First-principles data

Formula, Space group, Theory, Shear modulus μ [GPa], Young's modulus E [GPa], Poisson ratio, Crystallographic density Dx [g/cm³], B [GPa], Elastic anisotropy (universal index)
Fe₉Al₁₅O₃₂, "C2, no. 5", r²SCAN+U, 84.2, 222, 0.32, 4.31, 204, 1.1